DFT results

AgCuZnSiTe4 (I-4), (103) surface | r²SCAN+rVV10 | E_surf 0.54 J/m²